First-principles data

When HfZr$_2$N$_3$ (space group No. 139) is calculated with DFT-PBE, the E$_f$ is -1.8 eV per atom.

When MgCd4HgSe3S3 (space group Cm) is calculated with DFT (r2SCAN), the E$_f$ is -0.8 eV per atom.

When BiSbSe$_3$ (space group No. 160) is calculated with r2SCAN+D3(BJ) (remark: doubtful: it includes the strain energy of another functional's geometry), the E$_f$ is -0.3 eV per atom.

When Na$_2$HgSn (space group No. 216) is calculated with DFT-PBEsol, the E$_f$ is -0.2 eV per atom.